DFT results

crystal, space group, method, remark, total magnetic moment per atom [μB per atom]
Pt₂TiO₆, #60, r2SCAN+U, -, 0.00
Ti₇Ge₂N₁₀, #164, r2SCAN, -, 0.00
GaAlSi₂As₂, #156, r2SCAN, -, 0.00
CoNi₃Si₈, #166, r2SCAN, -, 0.00
Sr4LaBiTe4, I4/m, r2SCAN, -, 0.00
AgCl, #221, r2SCAN+rVV10, -, 0.00
Sc₅Hf₃N₈, #166, r2SCAN, -, 0.00
RbHg₃Cd₃GeAs₃S₁₂, #146, r2SCAN, -, 0.00
BaCu₂O₄, #88, r2SCANh, -, 0.00
ilmenite NaSbO₃, #148, r2SCAN, -, 0.00
rutile GeO2, P42/mnm, r2SCAN+rVV10, -, 0.00
Na4NiO3, Cc, r2SCAN+U, the magnetic order is undecided, 0.25